{"formula": "CdPbSe₂", "sg": "No. 166", "xc": "DFT (r2SCAN)", "m_h* (harmonic average over directions) [m₀]": 0.470}
{"formula": "Mg3Al2N4", "sg": "C2/c", "xc": "DFT (r2SCAN)", "m_h* (harmonic average over directions) [m₀]": 0.806}